Computed values

With PBE+D3(BJ), we obtain for In3Al2GaS2Se4 (space group Cm, monoclinic) a hole mass (harmonic mean over directions) of 0.306 m_e and an energy of mixing from In3Ga3S2Se4 and In3Al3S2Se4 in the Cm structure of -0.858 meV/atom.

With RPBE+D3, we obtain for InGaAlP3 (space group P3m1) a hole mass (harmonic mean over directions) of 0.249 m_e.

With PBE, we obtain for SnAlInGeO6 (space group R3, rhombohedral) a hole mass (harmonic mean over directions) of 1.519 m_e and an energy of mixing from SnIn2GeO6 and SnAl2GeO6 in the R3 structure of -23.82 meV/atom.

Calculations on ordered AlSb0.25As0.75 (space group P-43m, cubic) with PBE yield a hole mass (harmonic mean over directions) of 0.190 m_e and an energy of mixing from AlAs and AlSb in the F-43m structure of 27.11 meV/atom.

With rVV10, we obtain for a nanosheet of r-BN (space group R3m, rhombohedral) (layer number N = 1) a hole mass (harmonic mean over directions) of 0.653 m_e.

With PBE, we obtain for h-WO3 (space group P6/mmm, hexagonal) (remark: doubtful) a hole mass (harmonic mean over directions) of 1.961 m_e.

Calculations on Cs4SnPb3I12 (space group Im-3m) with PBEsol yield a hole mass (harmonic mean over directions) of 0.088 m_e.

With PBEsol, we obtain for NaLiCo2O4 (space group C2/m, monoclinic) (remark: doubtful) a hole mass (harmonic mean over directions) of 4.427 m_e.

With PBEsol, we obtain for BaLiAgGeSe4 (space group I-4, tetragonal) a hole mass (harmonic mean over directions) of 0.560 m_e, a shear modulus (Hill average) of 16.46 GPa, a Young's modulus (Hill average) of 43.30 GPa, a highest zone-centre vibration of the computed cell of 320.0 cm⁻¹, an energy of mixing from BaAg2GeSe4 and BaLi2GeSe4 in the I222 structure of 3.204 meV/atom and a Poisson's ratio (Hill average) of 0.316.

With vdW-DF, we obtain for YPb2VO6 (space group Amm2, orthorhombic) a hole mass (harmonic mean over directions) of 0.775 m_e.

Calculations on Cd2SiGeAs4 (space group I-4) with GLLB-SC yield a hole mass (harmonic mean over directions) of 0.084 m_e.

With BLYP, we obtain for Pb2Bi2Fe2ZrTiO12 (space group C2, monoclinic) (remark: not the ground state; doubtful) a hole mass (harmonic mean over directions) of 3.364 m_e.